crystal & space group & functional & result \\
\hline
Co5LaP3 & Cmcm, no. 63 & r²SCAN & La-5d N(EF) per eV per La atom 0.29; La-4f N(EF) per eV per La atom 0.060; Co-3d N(EF) per eV per Co atom 0.56; P-3p N(EF) per eV per P atom 0.17 \\
CuLaBN & P4/nmm, no. 129 & r²SCAN & La-5d N(EF) per eV per La atom 0.45; La-4f N(EF) per eV per La atom 0.12; Cu-3d N(EF) per eV per Cu atom 0.16; B-2p N(EF) per eV per B atom 0.51; N-2p N(EF) per eV per N atom 0.22 \\
V2Ac3N6 & I4/mmm, no. 139 & r²SCAN & Ac-6d N(EF) per eV per Ac atom 0.16; Ac-5f N(EF) per eV per Ac atom 0.051; V-3d N(EF) per eV per V atom 0.71; N-2p N(EF) per eV per N atom 0.066 \\
Cu5Pd6Nb & Cmmm, no. 65 & r²SCAN & Nb-4d N(EF) per eV per Nb atom 0.83; Pd-4d N(EF) per eV per Pd atom 0.19; Cu-3d N(EF) per eV per Cu atom 0.12 \\
Al2LaCaSi2 & P-3m1, no. 164 & r²SCAN & Ca-3d N(EF) per eV per Ca atom 0.56; La-5d N(EF) per eV per La atom 0.77; La-4f N(EF) per eV per La atom 0.096; Al-3p N(EF) per eV per Al atom 0.25; Si-3p N(EF) per eV per Si atom 0.15 \\
AlZnTi3 & Cmcm, no. 63 & r²SCAN & Ti-3d N(EF) per eV per Ti atom 0.63; Zn-3d N(EF) per eV per Zn atom 0.011; Al-3p N(EF) per eV per Al atom 0.19 \\
AuV4SiC2 & P-6m2, no. 187 & r²SCAN & V-3d N(EF) per eV per V atom 0.97; Au-5d N(EF) per eV per Au atom 0.21; Si-3p N(EF) per eV per Si atom 0.29; C-2p N(EF) per eV per C atom 0.064 \\
InPtRhMn & I-4m2, no. 119 & r²SCAN & Mn-3d N(EF) per eV per Mn atom 0.084; Rh-4d N(EF) per eV per Rh atom 0.22; Pt-5d N(EF) per eV per Pt atom 0.099; In-5s N(EF) per eV per In atom 0.011; In-5p N(EF) per eV per In atom 0.17 \\
Hf12In3Bi & P4/mmm & r²SCAN & Hf-5d N(EF) per eV per Hf atom 0.68; In-5s N(EF) per eV per In atom 0.007; In-5p N(EF) per eV per In atom 0.16; Bi-6s N(EF) per eV per Bi atom 0.016; Bi-6p N(EF) per eV per Bi atom 0.15 \\
Pt2AgO6 & P-31m, no. 162 & r²SCAN & Ag-4d N(EF) per eV per Ag atom 0.42; Pt-5d N(EF) per eV per Pt atom 0.77; O-2p N(EF) per eV per O atom 0.54 \\
IrNi3Ge4 & Pm, no. 6 & r²SCAN & Ni-3d N(EF) per eV per Ni atom 0.32; Ir-5d N(EF) per eV per Ir atom 0.32; Ge-4s N(EF) per eV per Ge atom 0.044; Ge-4p N(EF) per eV per Ge atom 0.16 \\
NiMn3Hf4 & P2/m, no. 10 & r²SCAN & Hf-5d N(EF) per eV per Hf atom 0.80; Mn-3d N(EF) per eV per Mn atom 0.50; Ni-3d N(EF) per eV per Ni atom 0.54 \\
Ba4GeI3 & P2/c, no. 13 & r2SCAN+rVV10 & Ba-5d N(EF) per eV per Ba atom 0.60; Ge-4s N(EF) per eV per Ge atom 0.001; Ge-4p N(EF) per eV per Ge atom 0.12; I-5p N(EF) per eV per I atom 0.027 \\
BaIrGeBi & P4/nmm, no. 129 & r2SCAN+rVV10 & Ba-5d N(EF) per eV per Ba atom 0.35; Ir-5d N(EF) per eV per Ir atom 0.15; Ge-4s N(EF) per eV per Ge atom 0.004; Ge-4p N(EF) per eV per Ge atom 0.16; Bi-6s N(EF) per eV per Bi atom 0.029; Bi-6p N(EF) per eV per Bi atom 0.45 \\
Zn5Au4Ir & P4/mmm, no. 123 & r²SCAN & Ir-5d N(EF) per eV per Ir atom 0.34; Au-5d N(EF) per eV per Au atom 0.058; Zn-3d N(EF) per eV per Zn atom 0.008 \\
Y8PSe3S4 & R-3m, no. 166 & r²SCAN & Y-4d N(EF) per eV per Y atom 0.71; P-3p N(EF) per eV per P atom 0.074; Se-4p N(EF) per eV per Se atom 0.089; S-3p N(EF) per eV per S atom 0.061 \\
Al2ZnY4Li & R-3m, no. 166 & r²SCAN & Y-4d N(EF) per eV per Y atom 1.26; Zn-3d N(EF) per eV per Zn atom 0.017; Al-3p N(EF) per eV per Al atom 0.13 \\
Mn8Ru & I4/mmm & r²SCAN & Mn-3d N(EF) per eV per Mn atom 0.42; Ru-4d N(EF) per eV per Ru atom 0.35 \\
Zr2Ni2Ge & P4/mbm & r²SCAN & Zr-4d N(EF) per eV per Zr atom 0.55; Ni-3d N(EF) per eV per Ni atom 0.27; Ge-4s N(EF) per eV per Ge atom 0.018; Ge-4p N(EF) per eV per Ge atom 0.23 \\
AuPdNb2 & P4/mmm, no. 123 & r²SCAN & Nb-4d N(EF) per eV per Nb atom 0.89; Pd-4d N(EF) per eV per Pd atom 0.30; Au-5d N(EF) per eV per Au atom 0.16 \\
SnGaAg & P4/nmm, no. 129 & r²SCAN & Ag-4d N(EF) per eV per Ag atom 0.071; Ga-4s N(EF) per eV per Ga atom 0.15; Ga-4p N(EF) per eV per Ga atom 0.26; Sn-5s N(EF) per eV per Sn atom 0.087; Sn-5p N(EF) per eV per Sn atom 0.44 \\
NiMoP & Pnma, no. 62 & r²SCAN & Mo-4d N(EF) per eV per Mo atom 1.34; Ni-3d N(EF) per eV per Ni atom 0.52; P-3p N(EF) per eV per P atom 0.15 \\
AuY4Se3 & Cmmm, no. 65 & r²SCAN & Y-4d N(EF) per eV per Y atom 0.85; Au-5d N(EF) per eV per Au atom 0.067; Se-4p N(EF) per eV per Se atom 0.093 \\
NiTa5 & C2/m, no. 12 & r²SCAN & Ta-5d N(EF) per eV per Ta atom 0.67; Ni-3d N(EF) per eV per Ni atom 0.66 \\